Calculated properties

Calculations on Si3Ge (P-4m2) with Be on 6.25% of the Ge sites (7.5×10²⁰ cm⁻³) (ordered alloy, periodic array of neutral dopants, at the undoped r2SCAN lattice, no spin-orbit coupling) with HSE06 on r2SCAN geometries (remark: not checked against measurements) yield an energy of the conduction valley at 0.33 of the way from Γ to Z relative to the band edge (undoped host) of 0.179 eV and a change on doping in the energy of the conduction valley at 0.33 of the way from Γ to Z relative to the band edge of -0.026 eV.